Calculated properties

Crystal; Symmetry; Functional; Bandwidth of hyperbolic dispersion [eV]; Mean ε2 over 800–2500 nm (interband only, no Drude term)
In9Ga2Bi; P4/mmm; r2SCAN; 0.00; 69
Mg3RhPt2In3; No. 189; r2SCAN; 0.00; 41
YScAu2; No. 123; r2SCAN; 0.00; 30
Pt4CuZn8; No. 25; r2SCAN; 0.00; 44
CaMgGa2Al2; No. 164; r2SCAN; 0.00; 25
Am2Pd2Zn; No. 71; r2SCAN; 0.00; 33
Ca2Rh4Ga3Ge; P-4m2; r2SCAN; 0.00; 40
Sr3Mg2Cu4; No. 12; r2SCAN; 0.00; 36
Sc6Zn2Ga; No. 71; r2SCAN; 0.00; 40
LaAg2In3; No. 71; r2SCAN; 0.00; 53
Hf2AuAl2; No. 12; r2SCAN; 0.00; 38
Ca2Ni3IrGe4; No. 115; r2SCAN; 0.00; 41
La3Ni7Al2; No. 166; r2SCAN; 0.00; 49
Ca2NiPt3As4; No. 115; r2SCAN; 0.00; 36
Ta3Mo; No. 51; r2SCAN; 0.00; 41
BiMgTeO6; P-31c; r2SCAN; 0.00; 0.63
Y2HfAg; No. 123; r2SCAN; 0.00; 34
La6CuAg5; Cmmm; r2SCAN; 0.00; 23
ScNi3Ge2; P63/mmc; r2SCAN; 0.00; 35
Rh4Pd2Sn2B; No. 139; r2SCAN; 0.00; 50
Ti5Nb2Mo2; C2/m; r2SCAN; 0.00; 57
SrIrAl9; No. 194; r2SCAN; 0.00; 44
Pd4Pt4Al; I4/mmm; r2SCAN; 0.00; 48
Au3InGa7; R-3c; r2SCAN; 0.00; 73
NiPdCuAl; No. 119; r2SCAN; 0.00; 21
Ca5YPd6; No. 65; r2SCAN; 0.00; 40
Hf3Zr3GeSb2; P-62m; r2SCAN; 0.00; 35
Sc4Pd5Au; C2/m; r2SCAN; 0.00; 35
Sc3Ir4Al; No. 47; r2SCAN; 0.03; 57
Cu8Al; No. 139; r2SCAN; 0.00; 16
AuHf4N2S; No. 187; r2SCAN; 0.00; 42
Y8C3NS4; No. 166; r2SCAN; 0.00; 0.45